Simulation summary

According to optB88-vdW//rev-vdW-DF2, Mo(CH2CHCH2)(CO)2 adsorbed on the Mo (111) facet (remark: the same calculation in rev-vdW-DF2 missed its lab check) has a formation energy w.r.t. Mo(s) + CH4(g) + H2O(g) + H2(g) of 3.00 eV. According to HSE06, a single Cl-for-O substitution in a low-density model of amorphous InGaZnO4 at 5.24 g/cm³ (original site bonds O–Ga 1.82 Å, O–Zn 1.90 Å, O–In 2.11 Å, EF = E_CBM, chemical potentials from ½Cl2 and ½O2) (remark: a learned potential made the glass; not checked against measurements; one site in one model) has a defect formation energy, q = +1 of 1.76 eV.